compound, symmetry, case, method, result
Fe1 Ir2 W1, I4/mmm, -, mBEEF, calculated VBM–CBM gap 0.00 eV
infinite-layer SrCuO2, P4/mmm, "substitutional calcium impurity at the strontium site, 1/8 substitution", r2SCAN, electronic density of states near the Fermi level (within about 0.4 eV) 0.179 states/eV per atom